Simulation summary

| crystal | symmetry | system | theory | remark | result |
|---|---|---|---|---|---|
| coherently strained Al on W(100) | - | 1 monolayer | r2SCAN+rVV10 | the slab's magnetism may be an artefact | workfunction 3.37 eV; shortest bond from the contact layer to a substrate W atom 2.64 Å; atoms-in-molecules (AIM) charge per atom of the first layer 1.06 e; magnitude of the Hirshfeld spin population N↑ − N↓ per atom in the top layer 0.00 Bohr magnetons |
| an adlayer of NH on Si-terminated NiSi2(111) | - | 1.15 nm² cell | rev-vdW-DF2 | the surface itself rearranges; at best metastable in rev-vdW-DF2 | work function for an areal density of 9.5 adsorbates per nm² 3.77 eV; mean atoms-in-molecules (Bader) net charge per adsorbate at 9.5 per square nanometre -1.41 e; work function for an areal density of 13.0 adsorbates per nm² 4.31 eV; mean atoms-in-molecules (Bader) net charge per adsorbate at 13.0 per square nanometre -1.37 e |
| an adlayer of Me-amd on Ru(0001) | - | 1.02 nm² cell, Me-amd: N,N'-dimethylacetamidinate | rev-vdW-DF2 | - | work function for an areal density of 3.9 adsorbates per nm² 2.16 eV; mean atoms-in-molecules (Bader) net charge per adsorbate at 3.9 per square nanometre -0.52 e |
| CoAl | Pm-3m | free-standing 0.8 nm thick (110) film, 4 atomic layers, with 8.9 O atoms/nm² adsorbed in an ordered layer on the top face | r2SCAN on rescaled PBEsol geometries | this method missed its lab check on elements' work functions | mean work function φ (upper and lower surfaces) 5.39 eV |
| an adlayer of atomic O on Si-terminated hexagonal MoSi2(10-11) | - | 1.07 nm² cell | rev-vdW-DF2 | the surface itself rearranges; may be far too high, as forms that rebuild the surface were set aside | work function for an areal density of 23.4 adsorbates per nm² 5.59 eV |
| surface-bound NO on the (110) facet of tungsten | - | 1.14 nm² cell | rev-vdW-DF2 | a forced packing, past saturation | work function for an areal density of 18.4 adsorbates per nm² 6.64 eV; mean atoms-in-molecules (Bader) net charge per adsorbate at 18.4 per square nanometre -0.55 e |
| an adlayer of CH3 on Ir(211) | - | 1.09 nm² cell | rev-vdW-DF2 | - | work function for an areal density of 10.1 adsorbates per nm² 4.83 eV; mean atoms-in-molecules (Bader) net charge per adsorbate at 10.1 per square nanometre -0.14 e; work function for an areal density of 11.0 adsorbates per nm² 4.74 eV; mean atoms-in-molecules (Bader) net charge per adsorbate at 11.0 per square nanometre -0.14 e |
| TiSi2 | Fddd | free-standing 1.24 nm thick (111) film, with a the shortest axis and c the longest, 20 atomic layers, both faces Si-terminated and cut 0.28 Å above the next Si layer | RPBE on rescaled r2SCAN geometries | this method missed its lab check on elements' work functions; partly reconstructed from the ideal cut | WF 4.86 eV |
| initially bare Al(110), after adsorbing 4.4 O per nm² | - | 0.90 nm² cell | r2SCAN+rVV10 | a rebuilt layer, which a real surface needn't reach; this method missed its lab check on level shifts | work function (WF) 4.18 eV; modification-induced work function change, ΔΦ 0.00 eV |
| Rh | Fm-3m | free-standing 0.44 nm diameter [110] nanowire, 3 atoms per repeat | r²SCAN | this method missed its lab check on elements' work functions; the relaxation wasn't fully converged; magnetic here, unlike the bulk, perhaps spuriously | WF 4.28 eV |
| RhSi | P2_13 | free-standing 1.07 nm diameter [110] nanowire, 46 atoms per repeat, as Rh23Si23 | RPBE on rescaled r2SCAN geometries | this method missed its lab check on elements' work functions | WF 4.53 eV |
| WC | P-6m2 | free-standing 0.99 nm thick (0001) film, 7 atomic layers, both faces W-terminated | RPBE on rescaled r2SCAN geometries | this method missed its lab check on elements' work functions | WF 4.82 eV |